Computed values

1. tetragonal Cd₂GeSe₄ in I4̄2m: r2SCAN+rVV10 net magnetization 0.00 Bohr magnetons per atom